## InP, point defect Zn_{In}
DD-RSH-CAM results
nearest-neighbour distance dNN of Zn (neighbour: P), charge -1: 2.42 Å
displacement of Zn from the lattice site in charge state -1: 0.02 Å